[DFT-r2SCAN] iridium monosilicide (Pnma), Cl at a vacancy trap on the Ir sublattice, chlorine with 4 Si and 1 Ir in its coordination shell: Cl LVM energy (lowest of 3 modes, fixed host) = 32 meV, second-lowest of the three local vibrational mode energies of Cl (host atoms fixed) = 33 meV, highest Cl vibrational frequency ħω in the rigid-lattice approximation = 40 meV